When Sc6SnGe2S3 [#12] is calculated with r2SCAN, the mean Bader basin volume (Sc) is 11.4 Å³, the mean Bader basin volume (Sn) is 33.6 Å³, the mean Bader basin volume (Ge) is 30.1 Å³ and the mean Bader basin volume (S) is 26.6 Å³.

We ran r2SCAN on Ca2Ni3PtSi4 [#115] and found that its mean Bader basin volume (Ca) is 12.3 Å³, its mean Bader basin volume (Ni) is 15.2 Å³, its mean Bader basin volume (Pt) is 23.5 Å³ and its mean Bader basin volume (Si) is 15.1 Å³.

When PdCr2Ta4Se12 [#12] is calculated with r2SCAN+rVV10, the mean Bader basin volume (Pd) is 18.9 Å³, the mean Bader basin volume (Cr) is 10.9 Å³, the mean Bader basin volume (Ta) is 13.6 Å³ and the mean Bader basin volume (Se) is 27.3 Å³.

When Li3PaZr2Se6 [C2/m] is calculated with r2SCAN, the mean Bader basin volume (Li) is 3.9 Å³, the mean Bader basin volume (Pa) is 20.9 Å³, the mean Bader basin volume (Zr) is 15.3 Å³ and the mean Bader basin volume (Se) is 32.3 Å³.

We ran r2SCAN on Li2ZrSe3 [#12] and found that its mean Bader basin volume (Li) is 3.9 Å³, its mean Bader basin volume (Zr) is 13.3 Å³ and its mean Bader basin volume (Se) is 34.5 Å³.

We ran r2SCAN on YCu3Zn [#107] and found that its mean Bader basin volume (Y) is 15.7 Å³, its mean Bader basin volume (Cu) is 16.0 Å³ and its mean Bader basin volume (Zn) is 17.0 Å³.

We ran r2SCAN on Mg2Pd3Sn [#166] and found that its mean Bader basin volume (Mg) is 7.1 Å³, its mean Bader basin volume (Pd) is 24.2 Å³ and its mean Bader basin volume (Sn) is 21.8 Å³.

We ran r2SCAN on Ba2RhIrZn6 [R-3m] and found that its mean Bader basin volume (Ba) is 27.8 Å³, its mean Bader basin volume (Rh) is 24.3 Å³, its mean Bader basin volume (Ir) is 26.6 Å³ and its mean Bader basin volume (Zn) is 19.3 Å³.